wurtzite gallium nitride, B$_{Ga}$–F$_{i}$ pair, charge 0, spin 1/2, about Cs symmetry, nucleus: Ga with 4 N at 1.92 to 1.95 Å, 1.92 Å from the atom with the most spin by r2SCAN on HSE06 geometries -> C$_Q$(⁶⁹Ga) 25.7 MHz, integrated spin magnetization in the atom's Voronoi volume 0.004 electrons
beta-Ga2O3 (C2/m), Ge on Ga's site next to N on O's site, charge +1, spin 1/2, on the Ga site with 4 O at a mean 1.84 Å and the O site with 3 Ga at a mean 1.87 Å, about C1 symmetry, nucleus: Ga with 4 O at 1.82 to 1.87 Å, 3.39 Å from the atom with the most spin by HSE06 -> C$_Q$(⁶⁹Ga) -16.7 MHz, EFG asymmetry parameter η 0.89, integrated spin magnetization in the atom's Voronoi volume -0.001 electrons, atomic p spin population ρ$_p$ (PAW sphere) -0.001 electrons